Computed values

Q: What does r2SCAN+D4 give for HfTiCl4 (No. 8)?
A: The r2SCAN+vdW average phonon linewidth-to-frequency ratio at 300 K is 0.5 %, the lattice thermal conductivity anisotropy κ_max/κ_min at 300 K (dispersion-corrected r2SCAN) is 27.5, the phonon mean-free-path at a normalised accumulated thermal conductivity of 0.5 at 300 K (Peierls–Boltzmann equation, r²SCAN) is 89.0 nm, the average lattice thermal conductivity κL at 300 K without isotope scattering (Boltzmann transport equation, r2SCAN) is 19.13 W/m-K, the vdW-corrected r2SCAN phonon thermal conductivity κph in the direction of best heat conduction at 300 K is 32.0 W/m-K and the fractional four-phonon contribution to the inverse lifetime of heat-carrying phonons at 300 K from Boltzmann transport theory at the r2SCAN level is 3 %.